Calculated properties

DFT-PBEsol run on Ir4Ni2AlIn5 (I4/mmm) (remark: without LO-TO splitting) finished: highest optical phonon frequency at Γ = 274 cm⁻¹